r2SCAN predicts that Sr_Hf in monoclinic hafnium oxide has an unpaired-spin count for q = +2 of 0.0, an unpaired-spin count for q = 0 of 0.0, an unpaired-spin count for q = -1 of 1 and an unpaired-spin count for q = -2 of 0.0.